vdW-DF3-opt2 run on Ru finished: longitudinal speed of sound = 6.98 km/s, transverse speed of sound = 4.07 km/s, Debye temperature = 563 K [lab value: longitudinal speed of sound = 6.534 km/s (298 K), transverse speed of sound = 3740 m/s (hcp), Debye temperature = 600 K (0 K)]
optB88-vdW run on calcite CaCO₃ finished: lattice constant a = 5.021 Å, lattice constant c = 16.867 Å [lab value: a = 4.989, c = 17.08 Å (calcite, X-ray powder diffraction)]